Simulation summary

r²SCAN gives a (110) slab of Zr₅VRu₄ intermetallic [P4/mmm] (9.1 Å film) (remark: doubtful) a surface energy per unit area of 1.9 J/m^2. r2SCAN+rVV10 predicts that Ta₃CuAu₂Zn₆ intermetallic [Cmmm] has a mean atomic volume of 15 Å³/atom. LDA predicts that the indium gallium aluminum nitride InGa₂Al₂N₅ [I4mm] (remark: doubtful: the gap is so narrow that the bands may be inverted) has a harmonic average of the effective mass of holes over crystal directions of 0.474 m₀. r2SCAN+rVV10 gives a (11-20) slab of tantalum ruthenium cobalt silicide Ta₂RuCoSi₂ [R-3m] (5.9 Å film) a calculated band gap of 0.0 eV. r²SCAN gives Ti substituting for V in sulvanite-type Cu3VTe4 [P-43m] (1 in 4) an a-axis length of 5.919 Å, a mean dopant-site bond length (CN = 4) of 2.637 Å and a change in average atomic volume of 0.728 %. HSE gives a neutral Ta-on-Zr antisite in ZrTaCo₄ intermetallic [F-43m] (24-atom cell) a mean density of states in a window of roughly ±0.4 eV centred on E_F of 0.484 states/eV per atom, a spin polarization around the Fermi energy of 36.51 %, a total spin magnetic moment of the cell of 22.79 μ_B and a maximum site-projected spin moment of 1.849 μ_B. r2SCAN+D3(BJ) predicts that P replacing Se (site 1 of 4) in 4M-YSeF (6.25% P) has a total spin magnetic moment of the cell of 1 μ_B and a maximum site-projected spin moment of 0.557 μ_B. GGA-PBEsol gives the (010) surface of CrIr5 [Cmmm] (5.7 Å film) a surface energy per unit area of 3.1 J/m^2. HSE12s predicts that a (010) slab of lanthanum bismuth selenide La₆BiSe₅ [C2/m] (19.5 Å film) has a mean density of states in a window of roughly ±0.2 eV centred on E_F of 0.423 states/eV per atom. WC gives PtSiS [Pca2₁] a CBM effective mass of 0.28 m₀. OFR2 predicts that the calcium tin telluride Ca₄SnTe₅ [I4/mmm] has a calculated largest gap near E_F of 0.819 eV and a calculated E_gap (HOMO-LUMO) of 0.819 eV. r2SCAN+D3(BJ) gives Se replacing Br (site 2 of 5) in cesium hafnium bromide CsHf₂Br₉ [P2/c] (1 in 36) a total spin magnetic moment of the cell of 1 μ_B and a maximum site-projected spin moment of 0.596 μ_B. GGA-PBEsol gives a neutral Al-site vacancy in PuAl₃ intermetallic [Pm-3m] (32-atom cell) a mean density of states in a window of roughly ±0.4 eV centred on E_F of 1.159 states/eV per atom, a total spin magnetic moment of the cell of 0.000 μ_B and a maximum site-projected spin moment of 4.885 μ_B. r²SCAN predicts that SrCaPd2Ag2 [Imm2] has an aggregate shear-wave velocity V_S of 1.982 km/s and a Debye temperature derived from elastic moduli of 240.1 K. vdW-DF2 gives a neutral Mo-site vacancy (site 3 of 3) in Nb₃Mo₉Al₄ intermetallic [P-4m2] (32-atom cell) a mean density of states in a window of roughly ±0.4 eV centred on E_F of 0.715 states/eV per atom. GGA-PBEsol gives Ga replacing Zn (site 3 of 3) in barium palladium zinc germanide Ba₂PdZn₄Ge₃ [C222] (1 in 12) a ΔE_sub of -0.3 eV.